First-principles data

| crystal | case | functional | remark | ⟨d(Si–N)⟩ over 4 N neighbors of the defect Si [Å] | ⟨d(Al–N)⟩ over 4 N neighbors of the defect Al [Å] |
|---|---|---|---|---|---|
| wurtzite GaN | Al replacing Ga neighboring Si replacing Ga, q = +1, point group Cs | PBEsol at r2SCAN's lattice | further local modes may be missing | 1.791 | 1.911 |